Computed values

rhombohedral AuLa$_{2}$Rh$_{3}$ in R$\bar{3}$m by HISS+SOC → mean density of states in a window of roughly ±0.2 eV centred on E$_{F}$ 0.536 states/eV per atom
monoclinic Cl$_{2}$Te$_{2}$Zr in C2/m by r²SCAN+D3(BJ) → formation energy per atom -1.36 eV/atom
Rb2BeO2 in I4/mmm by MACE-MPA-0 (machine-learned potential) → volume per atom 22.0 Å3/atom
tetragonal Co$_{2}$NiTa in P4/mmm by LDA → calculated electronic band gap 0.00 eV
orthorhombic AlCdInO$_{4}$ in Imma by r²SCAN → low-frequency dielectric constant 10.3
CsLiTe in P-6m2 by r²SCAN → ρ$_{calc}$ 3.910 g/cm3, average nearest-neighbour interatomic distance 3.175 angstrom, lattice constant a 4.814 angstrom, unit-cell parameter c 5.659 angstrom, average nearest-neighbor distance at the 3-coordinate Te site 2.779 angstrom
tetragonal OPRuY in P4/nmm by SevenNet-l3i5 (machine-learned potential) → incompressibility 123 GPa
Cs2Na2SeTe in P4mm by SCAN0 → calculated electronic band gap 3.74 eV
zinc-blende BeS in F$\bar{4}$3m by PET-OMat-S (machine-learned potential) → volume per atom 14.5 Å3/atom
MgY3C in Pm-3m by HISS+SOC (remark: without LO-TO splitting) → top zone-centre optical mode 282 1/cm
rhombohedral Pb$_{5}$S$_{4}$Se in R$\bar{3}$m by r²SCAN+rVV10 (remark: doubtful) → electron band mass 0.16 m_0
tetragonal CoRu$_{5}$Ta$_{2}$ in I4/mmm, pressure: 3 GPa by r²SCAN+SOC → calculated electronic band gap 0.00 eV
zinc-blende GaSb, [110]–[001] shear strain: +2.25% by PBEsol → minimum optical phonon frequency ω$_{min}$ at the Γ point (imaginary modes negative) 217.7 1/cm
monoclinic SbSe$_{4}$Te in P2/m by PBEsol → mean density of states in a window of roughly ±0.4 eV centred on E$_{F}$ 0.372 states/eV per atom, highest Γ-point phonon frequency of the simulation cell 188.3 1/cm
LaBiAl2O6 in R3, +2% biaxial strain in the (0001) plane by r²SCAN → low-frequency dielectric constant 64.0
trigonal CdIn$_{2}$Ni$_{9}$ in P$\bar{3}$m1 by HISS (remark: doubtful: the cell isn't fully relaxed) → mean density of states in a window of roughly ±0.4 eV centred on E$_{F}$ 0.265 states/eV per atom, spin polarisation near the Fermi level -17.85 %, max. atomic spin moment m$_{s}$ 0.989 μB